Computed values

Task: estimate the r2SCAN meta-GGA result for LaFeNiP<sub>2</sub> (I-4m2, No. 119).
Answer: computed VBM–CBM gap 0.00 eV